First-principles data

Y2RuFe3 [P6_3/mmc], substitutional zirconium on the yttrium site, 8.33% Zr doping
functional: DFT (PBEsol)
lattice parameter a: 5.023 Å
c-axis lattice parameter: 8.532 Å
average distance from the dopant site to its 16 nearest neighbors: 2.984 Å
lattice volume change on a per-atom basis: -0.633 %

CaCuIn [P-62m]
functional: r2SCAN meta-GGA
lattice parameter a: 7.413 Å
c-axis lattice parameter: 4.159 Å
mass density: 5.498 g/cc
average nearest-neighbour interatomic distance: 2.879 Å
shortest interatomic contact: 2.782 Å